First-principles data

## amorphous InGaZnO4 of low density (5.24 g/cm³), Ga atom (bonded to 4 O; 3.96 Å from the defect) at interstitial H (charge -1; as H on metal; nearest metals In at 1.7 Å, Ga at 2.7 Å, Zn at 3.0 Å, Zn at 3.3 Å and Ga at 3.5 Å)
r²SCAN results
remark: not checked against measurements; a learned potential made the glass; usually not the lowest form at this charge; without the cell's charged background, about 0.2 eV higher per unit of positive charge; with the core hole its sign may differ
Ga 1s BE shift (initial state only) vs. mean Ga BE of the defect-free film: 0.32 eV
ΔEB(Ga 1s, initial state) with respect to the same site in the defect-free cell: 0.12 eV